Calculated properties

* Si(111), with one H on each top Si atom, etch step (*Si)SiH2F + H2O(g) → *SiH + SiH2F(OH)(g) (H2O breaking the last Si-Si back bond), 1.15 nm² cell: transition-state theory on r²SCAN+rVV10 (remark: this method missed its lab check on barriers) log base 10 of the number of barrier crossings per second per open site from the gas at 25 °C and 1 Torr -13.5, log base 10 of the number of barrier crossings per second per open site from the gas at 250 °C and 1 Torr -6.8, log base 10 of the number of barrier crossings per second per open site from the gas at 600 °C and 1 Torr -3.2, log₁₀ of the surface reaction rate constant k (s⁻¹) from the adsorbed state at 25 °C -7.5, log₁₀ of the surface reaction rate constant k (s⁻¹) from the adsorbed state at 250 °C 0.3
* (2×1)-reconstructed Si₀.₅Ge₀.₅(100) surface with each dimer atom terminated by one hydrogen atom, etch step (*Ge)(*Si)Si(OH)2 + H2O(g) → (*Ge)Si(OH)3 + *SiH (H2O breaking the Si-Si back bond; once the site has reacted with 1 H2O), at the Si that starts bonded to O at 1.64, O at 1.65, Si at 2.36 and Ge at 2.41 Å, whose 2.36 Å bond breaks, 1.22 nm² cell: transition-state theory on HSE06-D3(BJ)//r²SCAN+rVV10 with a CCSD(T) cluster correction (remark: r2SCAN+rVV10 missed its lab check on barriers; one random arrangement of the alloy) log base 10 of the number of barrier crossings per second per open site from the gas at 25 °C and 1 Torr -15.7, log base 10 of the number of barrier crossings per second per open site from the gas at 250 °C and 1 Torr -8.2, log base 10 of the number of barrier crossings per second per open site from the gas at 600 °C and 1 Torr -4.2, log₁₀ of the surface reaction rate constant k (s⁻¹) from the adsorbed state at 25 °C -11.6, log₁₀ of the surface reaction rate constant k (s⁻¹) from the adsorbed state at 250 °C -1.6, log₁₀ of the surface reaction rate constant k (s⁻¹) from the adsorbed state at 600 °C 3.7